CaZn2AlSi, (100) film, about 12 Å thick ({100} on the underlying tetragonal axes), with Ba for the outermost Ca by vdW-DF-cx => work function φ 2.9 eV
Zn2SnAs3 in Cc, (010) surface, 12.2 Å film by LDA => work function φ 5.2 eV
Sc4GaGeC2 in P-6m2, (11-20) surface, 8.2 Å film by PBEsol => work function φ 2.9 eV
Ta11W in Cmmm, no. 65, (010) slab, 13.9-Å-thick slab by HSE06 => work function φ 4.9 eV
AgSeY2 in Cmcm, no. 63, (001) slab, 4.1-Å-thick slab by r²SCAN => work function φ 3.2 eV
CrRu3 in P-6m2, (11-20) surface, 4.0 Å film by r²SCAN+rVV10 => work function φ 4.4 eV
BaGe2PdSi in I4mm, no. 107, (100) slab, 9.0-Å-thick slab by v2-sregTM => work function φ 3.6 eV
AlGePt4Sc2 in Amm2, no. 38, (010) slab, 7.0-Å-thick slab by optB88-vdW => work function φ 3.8 eV
CuPtW in P4/nmm, no. 129, (100) slab, 4.1-Å-thick slab by vdW-DF => work function φ 4.3 eV
CoGeRuTi in F-43m, no. 216, (110) slab, 8.4-Å-thick slab by r²SCAN (remark: doubtful) => work function φ 4.3 eV
Sc2SiSe in R-3m, (11-20) surface, 5.7 Å film by r²SCAN => work function φ 4.0 eV
CTi2 in P-3m1, no. 164, (10-10) slab, 10.5-Å-thick slab by vdW-DF3-opt2 => work function φ 3.1 eV
Al3Ge2NiY3 in P-62m, no. 189, (10-10) slab, 11.9-Å-thick slab by r²SCAN => work function φ 3.1 eV
AsS5Sc6 in C2/m, no. 12, (010) slab, 16.5-Å-thick slab by PBEsol => work function φ 3.0 eV
Ca2AgIn in Pmma, (001) surface, 10.5 Å film by r²SCAN => work function φ 3.4 eV
MnAlTe4 in P2/m, sheet, 2 layers by r²SCAN+rVV10 => work function φ 5.4 eV